DFT results

A neutral missing silicon atom ($\mathrm{v_{Si}}$) in Ti$_{3}$Ta$_{3}$C$_{4}$Si$_{2}$ (P-3m1) (cell size N$_{atoms}$ = 48) was studied in HSE12, where its density of states within about 0.4 eV of the Fermi energy equals 0.265 states/eV per atom. Nickel substituting for palladium ($\mathrm{Ni_{Pd}}$) in PdCu$_{4}$ (C2/m) (site fraction 1/6) was studied in r²SCAN, where its density of states within about 0.4 eV of the Fermi energy equals 0.333 states/eV per atom. Within r²SCAN, Ca$_{2}$Au$_{2}$AsSb (P3m1) is found to have a density of states within about 0.4 eV of the Fermi energy of 0.133 states/eV per atom. L21 HfAu$_{2}$In was studied in rev-vdW-DF2, where its density of states within about 0.4 eV of the Fermi energy equals 0.320 states/eV per atom. A neutral boron interstitial ($\mathrm{B_{i}}$) in CaCu$_{2}$Ge (P6$_{3}$/mmc) (cell size N$_{atoms}$ = 32) was studied in LDA, where its density of states within about 0.4 eV of the Fermi energy equals 0.358 states/eV per atom. A neutral native nitrogen interstitial ($\mathrm{N_{i}}$) in WAlN$_{2}$ (P3m1) (cell size N$_{atoms}$ = 32) was studied in HSE03, where its density of states within about 0.4 eV of the Fermi energy equals 0.142 states/eV per atom. Within r²SCAN, Cu$_{8}$TiPt$_{2}$ (Cm) is found to have a density of states within about 0.4 eV of the Fermi energy of 0.421 states/eV per atom and an alloy formation enthalpy from the C2/m parent compounds Cu$_{8}$Ti$_{3}$ and Cu$_{8}$Pt$_{3}$ of -44.28 meV/atom. A neutral missing oxygen atom ($\mathrm{v_{O}}$) (3-fold site) in AgCuFe$_{2}$O$_{4}$ (P-6m2) (cell size N$_{atoms}$ = 32) was studied in GGA-PBEsol (remark: doubtful: it relaxed to a cell whose proportions differ from the given one's by over 8%), where its density of states within about 0.4 eV of the Fermi energy equals 0.683 states/eV per atom, its electron spin polarization in an energy window around E$_{F}$ equals -60.35 %, its total magnetic moment per cell equals 10.22 μB and its max. atomic spin moment m$_{s}$ equals 1.548 μB. Within r²SCAN, SrLaSi$_{4}$ (I-4m2) is found to have a density of states within about 0.4 eV of the Fermi energy of 0.302 states/eV per atom. Within r²SCAN+rVV10, IrCuAl$_{6}$ (P4/mmm) is found to have a density of states within about 0.4 eV of the Fermi energy of 0.382 states/eV per atom. Within rVV10, a neutral selenium-on-manganese antisite ($\mathrm{Se_{Mn}}$) in LiZrMn$_{2}$Se$_{6}$ (P-3m1) (cell size N$_{atoms}$ = 30) is found to have a density of states within about 0.4 eV of the Fermi energy of 0.518 states/eV per atom, an electron spin polarization in an energy window around E$_{F}$ of 16.47 %, a total magnetic moment per cell of 17.41 μB and a max. atomic spin moment m$_{s}$ of 3.563 μB. A neutral missing arsenic atom ($\mathrm{v_{As}}$) (next to 3 Os and 6 Zr) in ZrOsAs (P31m) (cell size N$_{atoms}$ = 27) was studied in r²SCAN, where its density of states within about 0.4 eV of the Fermi energy equals 0.376 states/eV per atom. Rhodium substituting for cobalt ($\mathrm{Rh_{Co}}$) in Co$_{3}$Si (P6$_{3}$/mmc) (site fraction 1/18) was studied in HSE, where its density of states within about 0.4 eV of the Fermi energy equals 0.483 states/eV per atom. Niobium substituting for silicon ($\mathrm{Nb_{Si}}$) in A15 trichromium silicide (site fraction 1/8) was studied in MS1, where its density of states within about 0.4 eV of the Fermi energy equals 0.697 states/eV per atom. CaIrSn (P31m) was studied in HSE, where its density of states within about 0.4 eV of the Fermi energy equals 0.363 states/eV per atom. A neutral Nb vacancy (site 1 of 3) in Ti4Nb3 (P21/m) (28-atom cell) was studied in r²SCAN+D3(BJ)-ATM, where its density of states within about 0.4 eV of the Fermi energy equals 1.374 states/eV per atom. LaPdSn (Pnma) was studied in GGA-PBEsol, where its density of states within about 0.4 eV of the Fermi energy equals 0.702 states/eV per atom. Within BEEF-vdW, TiVN (P3m1) is found to have a density of states within about 0.4 eV of the Fermi energy of 0.552 states/eV per atom. A neutral Ga vacancy in Cr2GaC (R-3m) (28-atom cell) was studied in GGA-PBEsol, where its density of states within about 0.4 eV of the Fermi energy equals 0.938 states/eV per atom, its electron spin polarization in an energy window around E$_{F}$ equals 14.41 %, its total magnetic moment per cell equals 10.12 μB and its max. atomic spin moment m$_{s}$ equals 0.724 μB. Silicon substituting for nitrogen ($\mathrm{Si_{N}}$) (site 2 of 4) in AlB$_{2}$N$_{2}$P (P3m1) (x_Si = 25%) was studied in HSE, where its density of states within about 0.4 eV of the Fermi energy equals 0.095 states/eV per atom. Zr$_{2}$AuAl$_{2}$ (P4/mbm) was studied in HSE, where its density of states within about 0.4 eV of the Fermi energy equals 0.293 states/eV per atom. Within HSE, silicon substituting for arsenic ($\mathrm{Si_{As}}$) in ScPd$_{5}$As (P4/mmm) (site fraction 1/4) is found to have a density of states within about 0.4 eV of the Fermi energy of 0.172 states/eV per atom. Within BEEF-vdW, Ca$_{4}$Al$_{3}$Si (Pmm2) is found to have a density of states within about 0.4 eV of the Fermi energy of 0.578 states/eV per atom. Zinc substituting for gallium ($\mathrm{Zn_{Ga}}$) in Ca$_{4}$Ag$_{2}$InGa (R-3m) (site fraction 1/4) was studied in HSE, where its density of states within about 0.4 eV of the Fermi energy equals 0.519 states/eV per atom.